{"formula": "V3MoMn2", "sg": "P4/mmm", "xc": "DFT (r2SCAN)", "computed energy gap [eV]": 0.00}